Calculated properties

Formula, Space group, System, Method, Result
V₃CP, Cmcm, -1% biaxial strain in the (001) plane, DFT-r2SCAN, DOS near EF (about ±0.2 eV) 0.686 states/eV per atom; elastic strain energy 2.606 meV/atom; mean biaxial stress (tension positive) -3.848 GPa
Co₂C (dicobalt carbide), Pnnm, +1.6% uniaxial strain along [001], DFT-PBEsol, DOS near EF (about ±0.2 eV) 0.934 states/eV per atom; elastic strain energy 2.068 meV/atom; uniaxial normal stress (compression negative) 4.972 GPa